According to MACE-MPA-0 (machine-learned potential), In4AlP4As (space group Imm2) has a ΔEf of -0.29 eV per atom.